When the reaction N-H* + Hf(NMe2)4 → N-Hf(NMe2)3* + HNMe2 (Hf(NMe2)4 = tetrakis(dimethylamido)hafnium) at a full inhibitor layer of bis(dimethylamino)dimethylsilane (bound by SiMe2(NMe2)2 + H* → SiC4H12N* + C2H7N; 2.0 per nm²), less one molecule per cell, on β-Si3N4(0001) with 6.0 OH and 6.0 NH per nm² (1.50 nm² cell, gas at 10 Pa) is calculated with transition-state theory on HSE06-D3(BJ)//r²SCAN+rVV10 (remark: not checked against measurements; an unconfirmed saddle; other bonds change too; the slab has a lower form; with estimated vibrations), the log10 of the rate constant of the reaction from the adsorbed state in s⁻¹ (250 °C) is -6.3.
We ran rev-vdW-DF2//PBE0-D3(BJ) on the gas-phase reaction Ru(cymene)(chd) → Ru(cyclo[C(CH3)CHCHC(CHCH3)CHCH])(chd) + CH3 (chd: 1,3-cyclohexadiene, cymene: p-cymene) (remark: not checked against measurements) and found that its reaction enthalpy at 298 K is 308.8 kJ/mol.
When the removal of one surface atom as SiF4(g) on structurally rearranged amorphous SiO2 carrying free OH groups after adsorbing 4.1 HF molecules per square nanometer (1.45 nm² cell) is calculated with r²SCAN+rVV10 (remark: not checked against measurements; a rebuilt layer, which a real surface needn't reach; an upper bound; one patch of a glass that a learned potential made), the removal energy (at the easiest site found, with any ligands taken from the surface) is 7.82 eV.
We ran r2SCAN meta-GGA on wurtzite AlN doped with Si (6.25% of cation sites), charge-compensated by cation vacancies (2.08% of cation sites) (stress-free, one quasi-random Al44Si3N48 cell, single domain) (remark: not checked against measurements) and found that its piezoelectric constant e33 is 1.46 C/m², its piezoelectric constant e31 is -0.56 C/m², its piezoelectric constant e15 is -0.31 C/m² and its piezoelectric constant e31,f of a clamped film is -0.96 C/m².
When Sc segregant at the Σ3 (111)[1-10] STGB in bcc Mo (substituting for Mo 3.8 Å from the boundary plane, one solute atom per 0.69 nm²) is calculated with r2SCAN meta-GGA (remark: this method missed its lab check), the segregation energy from a substitutional site in bulk Mo (negative if bound) is 0.25 eV.
When the gas-phase dissociation GaMe2(SH) → GaMe(SH) + CH3 is calculated with B2GP-PLYP-D3(BJ)//ωB97X-D3(BJ) (remark: not checked against measurements), the bond dissociation energy at 0 K is 3.14 eV.
When a Si atom (bonded to 1 H at 1.44 Å and 3 O at 1.61 to 1.64 Å; bonded to the added H; 1.5 Å into the amorphous SiO2 from the interface) at interstitial H (charge -1; 1.3 Å into the amorphous SiO2 from the interface) in a stack of monoclinic HfO2(001) on amorphous SiO2 is calculated with r²SCAN ΔSCF on HSE06 geometries (remark: atoms' shifts narrowly missed their lab check; one small model of the interface; the frozen core made Si's shifts 12% too large in test molecules), the core-level Si 2p binding-energy shift (relative to the mean line inside the amorphous SiO2 without the defect) is -1.90 eV.
We ran HSE06 on r²SCAN geometries on an H atom (neighbours Zn at 1.66 Å (which has 3 O), Zn at 1.78 Å (3 O), Zn at 2.01 Å (2 O); nearest O at 2.77 and 2.79 Å) at an O vacancy holding one H (charge -1; as H on metal; the missing O was bonded to 1 Ga and 3 Zn; nearest metals Zn at 1.4 Å, Zn at 1.9 Å, Zn at 2.0 Å, Ga at 2.3 Å and Zn at 3.3 Å) in amorphous Ga-Zn oxide (Ga:Zn = 1:5) (remark: such values missed their lab check, which had only other elements; a learned potential made the glass; it may ionize in a larger cell; metals trap two of the electrons, and in HSE06 such forms are almost never as stable as charge +1) and found that its quadrupole coupling C_Q of ²H is 0.055 MHz and its field-gradient asymmetry η is 0.53.
When the gas-phase dissociative ionization e⁻ + AsHBr2 → AsBr2⁺ + H + 2 e⁻ is calculated with CCSD(T)//ωB97X-D3(BJ) (remark: not checked against measurements), the thermochemical threshold energy at 0 K is 11.14 eV.
When the gas-phase reaction WCl5 + SiF(OSiH3)3 → WCl4F + SiCl(OSiH3)3 (second reactant: a molecular model of a fluoride; surface modeled: silica) is calculated with CCSD(T)//ωB97X-D3(BJ) (remark: not checked against measurements; strong spin-orbit coupling is left out), the reaction enthalpy at 298 K is 38.5 kJ/mol.
When w-Al0.67Sc0.33N:La with La at 16.7% of cation sites ((0001) film at +2% biaxial strain, one quasi-random Al24Sc16La8N48 cell) is calculated with r2SCAN meta-GGA (remark: not checked against measurements), the static permittivity perpendicular to c (at fixed strain) is 13.58 and the static permittivity along c (at fixed strain) is 17.91.
When gaseous PtF is calculated with PBE0-D3(BJ), the Pt-F distance (centre to ligand) is 1.880 Å, the intrinsic atomic orbital charge on the central Pt is 0.55 e and the Bader charge on the central Pt is 0.57 e.
We ran HSE06 on r²SCAN+rVV10 geometries on paired Y_Hf and V_O at the 180° DW on (100) in o-HfO2 (Pca2_1) (with the tetragonal pattern kept and the polar layers in register, charge +1, defect at (0, 0, 0) and (0.25, -0.25, -0.25) of the non-polar parent's cell, 3-fold O site, one defect per 51 Å² of wall, wall moving with oxygen staying in its cation tetrahedron) (remark: not checked against measurements; the wall slides freely from some places; the fixed cell favours places midway through a step; depends on the cell's width; uncorrected for its images' field, which can attract the wall) and found that its highest overall climb for the wall to pass the defect (easier direction) is 0.710 eV and its highest overall climb for the wall to pass the defect (harder direction) is 0.916 eV.
When an O atom (bonded to 3 Ga; 2.16 Å from the defect) at interstitial H (charge -1; as a hydroxyl; nearest metals Ga at 2.3 Å, Zn at 2.4 Å, Ga at 2.5 Å, Ga at 2.6 Å and Ga at 2.7 Å) in amorphous ternary oxide containing gallium and zinc in a mole ratio of 5 to 1 is calculated with r2SCAN meta-GGA (remark: such values missed their lab check; a learned potential made the glass; metals trap two of the electrons, and in HSE06 such forms are almost never as stable as charge +1; includes a lasting rearrangement of the glass), the quadrupole coupling C_Q of ¹⁷O is 5.47 MHz and the field-gradient asymmetry η is 0.38.
When the reaction Hf(OiPr)4 → Hf(OiPr)3* + OiPr* (Hf(OiPr)4 = tetraisopropoxohafnium) at a full inhibitor layer of aniline (bound by aniline → C6H6N* + ½ H2; 2.0 per nm²), less one molecule per cell, on bare (110) face of tungsten (1.48 nm² cell, gas at 10 Pa) is calculated with transition-state theory on optB88-vdW//r²SCAN+rVV10 (remark: not checked against measurements; an unconfirmed saddle; the product can fall back, so it assumes a further step that takes 1 s; with estimated vibrations), the log10 of the net rate per site in s⁻¹, ignoring competing reactions (150 °C) is -6.8, the log10 of the net rate per site in s⁻¹, ignoring competing reactions (250 °C) is -5.5 and the log10 of the net rate per site in s⁻¹, ignoring competing reactions (350 °C) is -4.6.
We ran RPBE on Zn on Ni's site at the 1/2⟨110⟩ edge dislocation in Ni (Fm-3m) (Burgers vector 1/2⟨110⟩, line along ⟨112⟩, glide plane (111), one defect per 8.7 Å of line) (remark: the same calculation in r2SCAN missed its lab check) and found that its binding energy to the dislocation (positive if they attract) is 0.19 eV.
When the reaction cyclo[C(CHCH3)CHCHCHCH]* → cyclo[C(CHCH2)CHCHCHCH]* + H* on Ru(10-11) is calculated with RPBE//rev-vdW-DF2, the activation barrier from the adsorbed reactant is 0.45 eV and the energy of the transition state relative to the gas-phase reactant is -1.47 eV.
We ran PBE0-D3(BJ) on gaseous CaMe2 and found that its Ca-C distance (centre to ligand) is 2.380 Å, its intrinsic atomic orbital charge on the central Ca is 1.64 e and its Bader charge on the central Ca is 1.51 e.
When e + BBrI2 → I + BBrI+ + 2e (dissociative ionization, gas phase) is calculated with B2GP-PLYP-D3(BJ)//ωB97X-D3(BJ) (remark: not checked against measurements), the thermochemical threshold energy at 0 K is 10.23 eV.
We ran binary-encounter-Bethe (BEB) theory on Hartree-Fock orbitals with an ωB97M-V threshold on gaseous AsBr (name: arsenic monobromide) (remark: not checked against measurements) and found that its peak total electron-impact ionization cross section is 8.28 Å² and its electron energy at the peak of the ionization cross section is 56 eV.
When a Zn atom (with a share of the trapped electrons; neighbours O at 1.98, 2.01 and 2.09 Å; nearest metal Zn at 2.57 Å; 4.43 Å from the defect) at interstitial H (charge -1; as a hydroxyl; nearest metals Zn at 2.5 Å, Zn at 2.5 Å, Zn at 2.5 Å, Zn at 2.6 Å and Zn at 3.1 Å) in amorphous In-Ga-Zn oxide (In:Ga:Zn = 1:1:4) is calculated with r2SCAN meta-GGA (remark: such values missed their lab check; a learned potential made the glass; metals trap two of the electrons, and in HSE06 such forms are almost never as stable as charge +1), the quadrupole coupling C_Q of ⁶⁷Zn is 16.5 MHz and the field-gradient asymmetry η is 0.52.
When a free-standing (011) film of 8 cation layers cut from polar orthorhombic (Pca21) Hf0.5Zr0.5O2 (polar axis c, Hf and Zr in alternate planes, with 1 × (O replaced by N on the positive face and H⁺ added on the negative face) per 37 Å² cell) is calculated with one-shot HSE06 on r²SCAN+rVV10 orbitals and geometries (remark: this method missed its lab check; sensitive to the arrangement of H; the k-mesh can miss a band edge), the ionisation energy (from the bulk band edge, polarization's positive face) is 7.14 eV and the ionisation energy (from the bulk band edge, polarization's negative face) is 6.87 eV.
We ran r²SCAN molecular dynamics on one impact of a neutral 6.8 eV Xe atom on uncovered Pt(111) substrate (incident at 30° from the normal, on a line that passes 0.53 Å from Pt at the top and 0.58 Å from Pt 2.3 Å below the top, slab at 0 K) (remark: one trajectory, not a mean) and found that its greatest depth of the Xe (below the host's highest atom, negative above it) is -1.72 Å, its closest approach of the projectile to any Pt atom is 2.09 Å and its greatest recoil energy of any of the slab's Pt atoms is 2.98 eV.
When the reaction Si-N + H2O → Si-OH + H-N of one molecule with one Si-N bond in Si2N2O in the amorphous state (mean over 3 typical bonds) is calculated with r²SCAN on r²SCAN+rVV10 geometries (remark: barely checked against measurements; a learned potential made the glass; probably about 0.2 eV too low, to judge by coupled cluster on molecules; at some sites the attacked bond doesn't fully break; at some sites it includes the molecule's move from another atom, where it may react more easily), the activation barrier (from the molecule's lowest state beside the bond) is 2.36 eV.
We ran r²SCAN+rVV10 on atomic F adsorbed on Si(111), with one F on each top Si atom (coverage 0.87 per nm²) (remark: an idealized termination; a bond of the surface opens) and found that its shortest bond from adsorbate F to surface Si is 1.61 Å.
We ran binary-encounter-Bethe (BEB) theory on Hartree-Fock orbitals with an ωB97M-V threshold on gaseous In(iPr-fmd)2 (name: bis(N,N'-diisopropylformamidinato)indium) (remark: not checked against measurements) and found that its peak total electron-impact ionization cross section is 47.2 Å² and its electron energy at the peak of the ionization cross section is 77 eV.
When the (2 2 -1) face of WSi2 (C11b structure, unreconstructed, vicinal to (110), third lowest-energy edge termination in PBEsol at midway chemical potentials, whose least coordinated atom is W with 5 neighbours, with 1 fewer Si atom per period than the crystal and its terraces would have) is calculated with DFT (PBEsol) (remark: not checked against measurements), the surface energy (chemical potentials midway between the pure elements' limits) is 2.9 J/m².
We ran r²SCAN-D4//ωB97X-D3(BJ) on the gas-phase dissociative ionization e⁻ + InMe(OH2) → InMe + H2O⁺ + 2 e⁻ (remark: not checked against measurements) and found that its thermochemical threshold energy at 0 K is 12.62 eV.
When Nb substituting for Pt in free-standing monolayer 1T-PtSe2 is calculated with HSE06 hybrid DFT (remark: such values missed their lab check), the transition level above valence band (+1/0) is 0.74 eV, the transition level below conduction band (+1/0) is 1.24 eV and the transition level relative to the vacuum level (+1/0) is -5.39 eV.
We ran r²SCAN+rVV10 on initially clean NiSi(010) (Pnma setting, b the shortest axis) after adsorption of 3.5 H/nm² (1.13 nm² cell) (remark: the starting surface has a lower form) and found that its mean Bader charge (added H bonded to 1 Si) is -0.67 e and its mean H-Si bond length (added H bonded to 1 Si) is 1.497 Å.
We ran r2SCAN meta-GGA on an In atom (bonded to 6 O; 3.35 Å from the defect) at interstitial H (charge +1; as a hydroxyl; nearest metals Zn at 2.4 Å, In at 2.6 Å, Ga at 2.7 Å, In at 3.1 Å and In at 3.1 Å) in amorphous In-Ga-Zn oxide (In:Ga:Zn = 3:1:1) (remark: such values missed their lab check, which had only other elements; a learned potential made the glass) and found that its quadrupole coupling C_Q of ¹¹⁵In is 178 MHz and its field-gradient asymmetry η is 0.36.
When the mean line of the regular In atoms inside the InP in a stack of HfO2 film on the In-terminated InP(001) substrate is calculated with r²SCAN ΔSCF on HSE06 geometries (remark: one small model of the interface), the difference of the In 3d binding energy from that of gaseous InCl3 (the solid's counted from the valence band maximum of InP, and the gas's from the vacuum level) is -9.50 eV.